Q: What does HSE06 at r²SCAN's lattice give for a substitutional N impurity neighboring a C vacancy in cubic carbon (C) (space group Fd-3m) (defect charge -2, pseudo-C_3v configuration)?
A: The mean distance from N to 3 C neighbours (for the defect's N) is 1.467 Å.